DFT results

r2SCAN+D4 predicts that orthorhombic ordered Hg$_{2}$AsI$_{0.5}$Cl$_{0.5}$ (Pmma) has a volume of 32.3 Å³/atom.
GW (G0W0 from r2SCAN) predicts that rhombohedral ordered GeI$_{1.5}$Br$_{0.5}$ (R-3m) (start: r²SCAN) has a calculated band gap of 2.75 eV.
DFT-r2SCAN gives orthorhombic Be$_{2}$Te$_{4}$Th (Cccm) a volume of 27.5 Å³/atom.
r2SCAN+rVV10 predicts that monoclinic Ag$_{3}$RbTe$_{2}$ (C2/m) has a hole mass in the heaviest direction of 3.72 mₑ, a holes' distance to the next band at their edge of 0.31 eV, an electrons' least distance to the next band, among the states near their edge of 0.71 eV and a holes' least distance to the next band, among the states near their edge of 0.12 eV.